Simulation summary

Q: What does r2SCAN+rVV10 give for Ga2CuAgTe2Se2 [C2, No. 5]?
A: The magnetic moment is 0.0 μB per atom.

Q: What does r2SCAN meta-GGA give for Mg3N2 [Pn-3m, No. 224]?
A: The magnetic moment is 0.0 μB per atom.